{"formula": "triclinic C18H12CuKN2O2(011) slab", "sg": "P-1, #2", "case": "terminated by H (out of COH), with H (out of CH2), C (out of CuC2NH), CH (out of C4H), C (out of CH2), N, 2 H (out of CH2), 3 C (out of C4H), CuCNH (out of CuC2NH), CH (out of CH2), C, 2 C, CO (out of COH) and C2H beneath", "xc": "r2SCAN+rVV10", "isotropic surface stress f (tensile positive) [N/m]": 0.1}
{"formula": "Fe3Al8", "sg": "C2/c", "case": "(001) surface, ending in Al over Fe, Al and Al", "xc": "DFT (r2SCAN)", "isotropic surface stress f (tensile positive) [N/m]": 0.6}
{"formula": "Ag3SbF12", "sg": "P-1", "case": "(110) surface, ending in F over F and 2 F", "xc": "DFT (r2SCAN)", "isotropic surface stress f (tensile positive) [N/m]": 0.2}
{"formula": "C15 CaPd2(100) slab", "case": "terminated by a half layer of Pd, with Ca beneath", "xc": "DFT (r2SCAN)", "isotropic surface stress f (tensile positive) [N/m]": 1.3}
{"formula": "rhombohedral LuBiO2(10-11) slab", "sg": "R-3m, #166", "case": "terminated by a half layer of Bi, with O beneath", "xc": "DFT (r2SCAN)", "isotropic surface stress f (tensile positive) [N/m]": 0.6}
{"formula": "CaCl2-type platinum(IV) oxide(100) slab", "case": "O-terminated, with Pt beneath", "xc": "DFT (r2SCAN)", "isotropic surface stress f (tensile positive) [N/m]": 1.7}
{"formula": "orthorhombic Ba2SrO3(001) slab", "sg": "Immm, #71", "case": "terminated by a half layer of SrO, with O beneath", "xc": "DFT (r2SCAN)", "isotropic surface stress f (tensile positive) [N/m]": 0.4}
{"formula": "tetragonal Ti2NbBi(001) slab", "sg": "P4/mmm, #123", "case": "terminated by a half layer of Bi, with Ti beneath", "xc": "DFT (r2SCAN)", "isotropic surface stress f (tensile positive) [N/m]": 4.2}